Computed values

Cr2MnRuN [Amm2], 99Ru Mössbauer spectrum by DFT-r2SCAN -> isomer shift (IS) at the Ru site relative to Ru metal -0.14 mm/s, electric quadrupole interaction parameter eQV_zz for ruthenium 0.12 mm/s, main component Vzz of the EFG tensor at Ru 1.55 ×10²¹ V/m², ruthenium electric field gradient (EFG) asymmetry parameter 0.37
Ag2Pb2NpO6 [C2/m] by DFT-r2SCAN -> formation enthalpy -1.58 eV/atom
Sr2ZrPt7Ge3 [I-4m2] by DFT-r2SCAN -> shear modulus 49.9 GPa, Young's modulus E 133 GPa, lateral contraction ratio ν 0.33, density 12.4 g/cm³, modulus of hydrostatic compression 133 GPa, universal anisotropy index (5G_V/GR + KV/KR − 6) 0.14
Sr5CaBi4 [C2/m] by r2SCAN+rVV10 -> C11 35.0 GPa, C12 26.8 GPa, C13 7.8 GPa, C22 54.3 GPa, C23 18.2 GPa, C33 70.9 GPa